- reaction Si2Cl6* → 2 SiCl3* on Co/Si-terminated CoSi(100) precovered with 6.8 Cl per nm², supercell area of 1.17 nm²: RPBE//rev-vdW-DF2 (remark: the layer rearranges into a higher form than its reference, and a lower one may exist; only an estimate, as no saddle converged; it binds differently on the clean surface) transition-state energy relative to that on the clean surface, both referenced to the gas phase 5.56 eV
- Ge(100)-(2×1), with one OH and one H on each dimer, and every OH on the same side of the row, Hf atom (in C8H25HfN4; bonded to 4 N, and to 2 O of the surface) of reacted Hf(NMe2)4 (turned into C8H26HfN4O (with H2O from the slab, on Ge and O)), coverage 0.78 per nm²: r2SCAN ΔSCF on r2SCAN+rVV10 geometries (remark: not checked against measurements; other products may be lower; less sure for a transition metal in a compound) XPS chemical shift of Hf 4f7/2 with respect to Hf bonded to 4 N in TDMAHf vapor -0.22 eV, initial-state core-level binding-energy shift of Hf 4f7/2 relative to Hf bonded to 4 N in TDMAH gas 0.99 eV, ΔEFS, final-state Hf 4f7/2 shift relative to Hf with 4 N neighbors in free Hf[N(CH3)2]4 -1.21 eV
- ordered Hf0.5Zr0.5O2 (Pc), germanium incorporated on the hafnium sublattice, total magnetic moment 1 μB for q = +1 and 0 μB for q = 0: DD-r2SCAN (remark: such values missed their lab check) ħΩ (charge +1, +1/0 configuration coordinate) 28 meV, E_rel (q = 0, from the q = +1 geometry) 1.52 eV, mean number of phonons emitted (Huang–Rhys factor) on relaxing in charge state 0 from the charge +1 geometry 45, ħΩ (charge 0, +1/0 configuration coordinate) 29 meV, FWHM at 0 K of the luminescence from electron capture by a centre of charge +1 0.56 eV
- corundum (Al2O3), hafnium–silicon defect pair (Hf_Al–Si_Al), charge -1, spin 1/2, about C3 symmetry, nucleus: Si with 3 O at 1.87 Å, part of the defect and with the most spin: r2SCAN on HSE06 geometries (remark: this charge is never the stable one; the isotropic part lacks core polarization) ²⁹Si Fermi contact term -912 MHz, ²⁹Si anisotropic hyperfine parameter b (with A∥ = a + 2b) -59.4 MHz
- 4H-SiC (P63mc), phosphorus–phosphorus defect pair (P_C–P_Si), 4H polytype, charge +1, spin 1/2, on the hexagonal site of C and the quasi-cubic site of Si, about Cs symmetry, nucleus: C with 4 Si at 1.88 to 1.89 Å, 4.49 Å from the atom with the most spin, mean of 2 alike: DD-PBE0 on HSE06 geometries (remark: this charge is never the stable one) isotropic ¹³C hyperfine coupling constant 18.6 MHz, dipolar part of the ¹³C hyperfine interaction, (A∥ − A_iso)/2 0.71 MHz, spin-up minus spin-down electron count in the atom's Voronoi cell 0.009 electrons
- the aqueous cleavage of the Si-N bond of Si(OSiH3)2(NH2)-NHSiH3 (a cluster model of silicon oxynitride) by water (helped by NH3), 3 further explicit waters, etchant at 1 mol/L, associative path: LC-ωPBE-D3(BJ)/SMD//B3LYP-D4 (remark: this method missed its lab check) free energy of the pre-reaction complex with respect to the isolated reactants at 25 °C 28.0 kJ/mol, G(TS1) − G(separated reactants) for Si–O bond formation with H transfer at 25 °C 43.3 kJ/mol, Gibbs free energy at 25 °C of adduct intermediate Int1 referenced to the infinitely separated reactants 40.0 kJ/mol, Gibbs free energy of the second transition state (H transfer) relative to the separated reactants at 25 °C 44.0 kJ/mol, Gibbs free energy change from the separated reactants to the second intermediate, an adduct, at 25 °C -1.2 kJ/mol, Gibbs energy ΔG at 25 °C of the third intermediate (an adduct) referenced to infinitely separated reactants 11.9 kJ/mol
- the gas-phase protolysis WH2(O)Cl2 + H2 → WH3(O)Cl + HCl: PW6B95-D3(BJ)//ωB97X-D3(BJ) (ωB97X-V for some structures) (remark: the same calculation in ωB97M-V missed its lab check on activation energies) activation enthalpy at 298 K relative to the separated reactants on the singlet surface 111.0 kJ/mol
- Ir(100) with adsorbed CHCCH: r2SCAN+rVV10//rev-vdW-DF2 (remark: the same calculation in rev-vdW-DF2 missed its lab check) formation energy referenced to gas-phase CH4 and H2 2.81 eV